Simulation summary

| Compound | Symmetry | Theory | Density [g/cm³] | Energy above competing phases [meV/atom] | Cohesive energy [eV/atom] | States at Fermi level [per eV per atom] |
|---|---|---|---|---|---|---|
| Ti2Si5 | I4/mmm | DFT-r2SCAN | 3.60 | 347 | 4.79 | 0.32 |